Hf$_5$Sn$_4$ [P6$_3$/mcm, No. 193], r2SCAN structure
functional: r²SCAN + Boltzmann transport with a constant relaxation time
remark: this method missed its lab check on Hall coefficients for a constant mean free path; so anisotropic that a polycrystal's value can lie far from the mean
ordinary Hall effect (OHE) coefficient in a weak a-axis magnetic field at 295 K (negative for electrons): 2.00 ×10⁻¹⁰ m³/C
low-field ordinary Hall coeff. (295 K, B ∥ c, n-type negative): 1.42 ×10⁻¹⁰ m³/C
orientation-averaged normal Hall coefficient at 295 K (low field, negative for n-type conduction): 1.80 ×10⁻¹⁰ m³/C

MoP$_2$ [Cmc2$_1$, No. 36], r2SCAN structure, axes a < c < b
functional: PBEsol + Boltzmann transport with a constant mean free path
remark: the same calculation in r2SCAN missed its lab check; a component's sign depends on the scattering that is assumed; so anisotropic that a polycrystal's value can lie far from the mean
ordinary Hall effect (OHE) coefficient in a weak a-axis magnetic field at 295 K (negative for electrons): -12.9 ×10⁻¹⁰ m³/C
ordinary low-field Hall coefficient R$_H$ for B ∥ b at 295 K (negative for electrons): 6.32 ×10⁻¹⁰ m³/C
low-field ordinary Hall coeff. (295 K, B ∥ c, n-type negative): -19.6 ×10⁻¹⁰ m³/C
orientation-averaged normal Hall coefficient at 295 K (low field, negative for n-type conduction): -8.73 ×10⁻¹⁰ m³/C

Hf2Ga [I4/mcm], r2SCAN structure
functional: LAK + Boltzmann transport with a constant relaxation time
remark: the same calculation in r2SCAN missed its lab check on Hall coefficients for a constant mean free path
ordinary Hall effect (OHE) coefficient in a weak a-axis magnetic field at 295 K (negative for electrons): 1.07 ×10⁻¹⁰ m³/C
low-field ordinary Hall coeff. (295 K, B ∥ c, n-type negative): 5.76 ×10⁻¹⁰ m³/C
orientation-averaged normal Hall coefficient at 295 K (low field, negative for n-type conduction): 2.63 ×10⁻¹⁰ m³/C

CoAs$_2$ [Pnnm, No. 58], r2SCAN structure, axes c < a < b
functional: PBEsol + Boltzmann transport with a constant relaxation time
remark: the same calculation in r2SCAN missed its lab check on Hall coefficients for a constant mean free path; a component's sign depends on the scattering that is assumed; so anisotropic that a polycrystal's value can lie far from the mean
ordinary Hall effect (OHE) coefficient in a weak a-axis magnetic field at 295 K (negative for electrons): -2.14 ×10⁻¹⁰ m³/C
ordinary low-field Hall coefficient R$_H$ for B ∥ b at 295 K (negative for electrons): -2.09 ×10⁻¹⁰ m³/C
low-field ordinary Hall coeff. (295 K, B ∥ c, n-type negative): -2.98 ×10⁻¹⁰ m³/C
orientation-averaged normal Hall coefficient at 295 K (low field, negative for n-type conduction): -2.40 ×10⁻¹⁰ m³/C

V3GeN [Cmcm], r2SCAN structure, axes a < c < b
functional: HSE06 + Boltzmann transport with a constant relaxation time
remark: the same calculation in r2SCAN missed its lab check on Hall coefficients for a constant mean free path; a lower, magnetic state may exist; a component's sign depends on the scattering that is assumed
ordinary Hall effect (OHE) coefficient in a weak a-axis magnetic field at 295 K (negative for electrons): -1.22 ×10⁻¹⁰ m³/C
ordinary low-field Hall coefficient R$_H$ for B ∥ b at 295 K (negative for electrons): -0.757 ×10⁻¹⁰ m³/C
low-field ordinary Hall coeff. (295 K, B ∥ c, n-type negative): -5.79 ×10⁻¹⁰ m³/C
orientation-averaged normal Hall coefficient at 295 K (low field, negative for n-type conduction): -2.59 ×10⁻¹⁰ m³/C

Ni$_2$SbTe$_2$ [P6$_3$/mmc, No. 194], r2SCAN structure
functional: HSE06 + Boltzmann transport with a constant mean free path
remark: the same calculation in r2SCAN missed its lab check; without dispersion, so weakly bound layers or chains may lie too far apart; a component's sign depends on the scattering that is assumed; so anisotropic that a polycrystal's value can lie far from the mean
ordinary Hall effect (OHE) coefficient in a weak a-axis magnetic field at 295 K (negative for electrons): 5.78 ×10⁻¹⁰ m³/C
low-field ordinary Hall coeff. (295 K, B ∥ c, n-type negative): 7.08 ×10⁻¹⁰ m³/C
orientation-averaged normal Hall coefficient at 295 K (low field, negative for n-type conduction): 6.21 ×10⁻¹⁰ m³/C

YRe$_4$Si$_2$ [P4$_2$/mnm, No. 136], r2SCAN structure
functional: r²SCAN + spin-orbit coupling + Boltzmann transport with a constant relaxation time
remark: the same calculation in r2SCAN missed its lab check on Hall coefficients for a constant mean free path; so anisotropic that a polycrystal's value can lie far from the mean
ordinary Hall effect (OHE) coefficient in a weak a-axis magnetic field at 295 K (negative for electrons): 1.32 ×10⁻¹⁰ m³/C
low-field ordinary Hall coeff. (295 K, B ∥ c, n-type negative): -0.871 ×10⁻¹⁰ m³/C
orientation-averaged normal Hall coefficient at 295 K (low field, negative for n-type conduction): 0.593 ×10⁻¹⁰ m³/C

CuSe$_2$ [Pnnm, No. 58], r2SCAN structure, axes c < a < b
functional: r²SCAN + Boltzmann transport with a constant mean free path
remark: this method missed its lab check
ordinary Hall effect (OHE) coefficient in a weak a-axis magnetic field at 295 K (negative for electrons): 1.18 ×10⁻¹⁰ m³/C
ordinary low-field Hall coefficient R$_H$ for B ∥ b at 295 K (negative for electrons): 1.81 ×10⁻¹⁰ m³/C
low-field ordinary Hall coeff. (295 K, B ∥ c, n-type negative): 3.35 ×10⁻¹⁰ m³/C
orientation-averaged normal Hall coefficient at 295 K (low field, negative for n-type conduction): 2.12 ×10⁻¹⁰ m³/C

Ba$_3$Sn$_5$ [Cmcm, No. 63], r2SCAN structure, axes b < a < c
functional: HSE06 + Boltzmann transport with a constant mean free path
remark: the same calculation in r2SCAN missed its lab check
ordinary Hall effect (OHE) coefficient in a weak a-axis magnetic field at 295 K (negative for electrons): 2.94 ×10⁻¹⁰ m³/C
ordinary low-field Hall coefficient R$_H$ for B ∥ b at 295 K (negative for electrons): 9.51 ×10⁻¹⁰ m³/C
low-field ordinary Hall coeff. (295 K, B ∥ c, n-type negative): -1.68 ×10⁻¹⁰ m³/C
orientation-averaged normal Hall coefficient at 295 K (low field, negative for n-type conduction): 3.59 ×10⁻¹⁰ m³/C

Hf2Pt3 [I4/mmm], r2SCAN structure
functional: PBEsol + Boltzmann transport with a constant relaxation time
remark: the same calculation in r2SCAN missed its lab check on Hall coefficients for a constant mean free path; the lattice has imaginary phonons at 295 K in one or more functionals; a component's sign depends on the scattering that is assumed
ordinary Hall effect (OHE) coefficient in a weak a-axis magnetic field at 295 K (negative for electrons): 0.567 ×10⁻¹⁰ m³/C
low-field ordinary Hall coeff. (295 K, B ∥ c, n-type negative): 0.087 ×10⁻¹⁰ m³/C
orientation-averaged normal Hall coefficient at 295 K (low field, negative for n-type conduction): 0.407 ×10⁻¹⁰ m³/C

LiAu$_3$ [Pm$\bar{3}$m, No. 221], r2SCAN structure
functional: PBEsol + Boltzmann transport with a constant relaxation time
remark: the same calculation in r2SCAN missed its lab check on Hall coefficients for a constant mean free path; the mean Hall coefficient's sign depends on the scattering that is assumed
normal Hall coefficient at 295 K (low field, negative for n-type conduction): 0.751 ×10⁻¹⁰ m³/C

KHgAs [P6$_3$/mmc, No. 194], r2SCAN structure
functional: LAK + Boltzmann transport with a constant mean free path
remark: the same calculation in r2SCAN missed its lab check; without dispersion, so weakly bound layers or chains may lie too far apart; its Fermi surface is small, so slight doping could change this greatly; it has a gap, or nearly one, in some functional, so may be no metal; the mean Hall coefficient's sign depends on the scattering that is assumed; may not be converged; so anisotropic that a polycrystal's value can lie far from the mean
ordinary Hall effect (OHE) coefficient in a weak a-axis magnetic field at 295 K (negative for electrons): 559 ×10⁻¹⁰ m³/C
low-field ordinary Hall coeff. (295 K, B ∥ c, n-type negative): -568 ×10⁻¹⁰ m³/C
orientation-averaged normal Hall coefficient at 295 K (low field, negative for n-type conduction): 183 ×10⁻¹⁰ m³/C

ZrNi$_2$Si$_2$ [I4/mmm, No. 139], r2SCAN structure
functional: r²SCAN + spin-orbit coupling + Boltzmann transport with a constant relaxation time
remark: the same calculation in r2SCAN missed its lab check on Hall coefficients for a constant mean free path
ordinary Hall effect (OHE) coefficient in a weak a-axis magnetic field at 295 K (negative for electrons): 1.46 ×10⁻¹⁰ m³/C
low-field ordinary Hall coeff. (295 K, B ∥ c, n-type negative): 0.312 ×10⁻¹⁰ m³/C
orientation-averaged normal Hall coefficient at 295 K (low field, negative for n-type conduction): 1.08 ×10⁻¹⁰ m³/C

LuRh3B2 [P6/mmm], r2SCAN structure
functional: HSE06 + Boltzmann transport with a constant mean free path
remark: the same calculation in r2SCAN missed its lab check; may not be converged; so anisotropic that a polycrystal's value can lie far from the mean
ordinary Hall effect (OHE) coefficient in a weak a-axis magnetic field at 295 K (negative for electrons): 2.89 ×10⁻¹⁰ m³/C
low-field ordinary Hall coeff. (295 K, B ∥ c, n-type negative): 8.46 ×10⁻¹⁰ m³/C
orientation-averaged normal Hall coefficient at 295 K (low field, negative for n-type conduction): 4.75 ×10⁻¹⁰ m³/C

HfNiGa [P$\bar{6}$2m, No. 189], r2SCAN structure
functional: LAK + Boltzmann transport with a constant relaxation time
remark: the same calculation in r2SCAN missed its lab check on Hall coefficients for a constant mean free path; may not be converged; so anisotropic that a polycrystal's value can lie far from the mean; numerically unsure, as it hardly conducts in one direction
ordinary Hall effect (OHE) coefficient in a weak a-axis magnetic field at 295 K (negative for electrons): 1.76 ×10⁻¹⁰ m³/C
low-field ordinary Hall coeff. (295 K, B ∥ c, n-type negative): 3.57 ×10⁻¹⁰ m³/C
orientation-averaged normal Hall coefficient at 295 K (low field, negative for n-type conduction): 2.36 ×10⁻¹⁰ m³/C

YPd$_2$Ge [Pnma, No. 62], r2SCAN structure, axes c < b < a
functional: LAK + Boltzmann transport with a constant relaxation time
remark: the same calculation in r2SCAN missed its lab check on Hall coefficients for a constant mean free path; so anisotropic that a polycrystal's value can lie far from the mean
ordinary Hall effect (OHE) coefficient in a weak a-axis magnetic field at 295 K (negative for electrons): -12.4 ×10⁻¹⁰ m³/C
ordinary low-field Hall coefficient R$_H$ for B ∥ b at 295 K (negative for electrons): 5.71 ×10⁻¹⁰ m³/C
low-field ordinary Hall coeff. (295 K, B ∥ c, n-type negative): -8.81 ×10⁻¹⁰ m³/C
orientation-averaged normal Hall coefficient at 295 K (low field, negative for n-type conduction): -5.18 ×10⁻¹⁰ m³/C

ZrGa$_2$ [Cmmm, No. 65], r2SCAN structure, axes a < c < b
functional: LAK + Boltzmann transport with a constant mean free path
remark: the same calculation in r2SCAN missed its lab check; a component's sign depends on the scattering that is assumed
ordinary Hall effect (OHE) coefficient in a weak a-axis magnetic field at 295 K (negative for electrons): 1.95 ×10⁻¹⁰ m³/C
ordinary low-field Hall coefficient R$_H$ for B ∥ b at 295 K (negative for electrons): 6.99 ×10⁻¹⁰ m³/C
low-field ordinary Hall coeff. (295 K, B ∥ c, n-type negative): 3.85 ×10⁻¹⁰ m³/C
orientation-averaged normal Hall coefficient at 295 K (low field, negative for n-type conduction): 4.26 ×10⁻¹⁰ m³/C

blue gold (AuIn$_2$), r2SCAN structure
functional: HSE06 + Boltzmann transport with a constant mean free path
remark: the same calculation in r2SCAN missed its lab check
normal Hall coefficient at 295 K (low field, negative for n-type conduction): 0.602 ×10⁻¹⁰ m³/C

V$_2$H [I4$_1$/amd, No. 141], r2SCAN structure
functional: r²SCAN + Boltzmann transport with a constant mean free path
remark: this method missed its lab check
ordinary Hall effect (OHE) coefficient in a weak a-axis magnetic field at 295 K (negative for electrons): 1.54 ×10⁻¹⁰ m³/C
low-field ordinary Hall coeff. (295 K, B ∥ c, n-type negative): 1.44 ×10⁻¹⁰ m³/C
orientation-averaged normal Hall coefficient at 295 K (low field, negative for n-type conduction): 1.51 ×10⁻¹⁰ m³/C

LiRuGa$_2$ [Fm$\bar{3}$m, No. 225]
functional: RPBE + Boltzmann transport with electron-phonon scattering
remark: the same calculation in r2SCAN missed its lab check on Hall coefficients for a constant mean free path
normal Hall coefficient at 295 K (low field, negative for n-type conduction): 0.310 ×10⁻¹⁰ m³/C
Hall mobility limited by electron-phonon scattering at T = 295 K: 1.5 cm² V⁻¹ s⁻¹

IrO$_2$ [P4$_2$/mnm, No. 136], r2SCAN structure
functional: r²SCAN + spin-orbit coupling + Boltzmann transport with a constant mean free path
remark: the same calculation in r2SCAN missed its lab check
ordinary Hall effect (OHE) coefficient in a weak a-axis magnetic field at 295 K (negative for electrons): 1.86 ×10⁻¹⁰ m³/C
low-field ordinary Hall coeff. (295 K, B ∥ c, n-type negative): -2.57 ×10⁻¹⁰ m³/C
orientation-averaged normal Hall coefficient at 295 K (low field, negative for n-type conduction): 0.385 ×10⁻¹⁰ m³/C

half-Heusler MgCuBi, r2SCAN structure
functional: LAK + Boltzmann transport with a constant relaxation time
remark: the same calculation in r2SCAN missed its lab check on Hall coefficients for a constant mean free path
normal Hall coefficient at 295 K (low field, negative for n-type conduction): 1.15 ×10⁻¹⁰ m³/C

Pu2C3-type La$_2$C$_3$, r2SCAN structure
functional: r²SCAN + spin-orbit coupling + Boltzmann transport with a constant mean free path
remark: the same calculation in r2SCAN missed its lab check
normal Hall coefficient at 295 K (low field, negative for n-type conduction): -2.95 ×10⁻¹⁰ m³/C

L21 YAg$_2$In, r2SCAN structure
functional: r²SCAN + Boltzmann transport with a constant relaxation time
remark: this method missed its lab check on Hall coefficients for a constant mean free path; the mean Hall coefficient's sign depends on the scattering that is assumed
normal Hall coefficient at 295 K (low field, negative for n-type conduction): -0.607 ×10⁻¹⁰ m³/C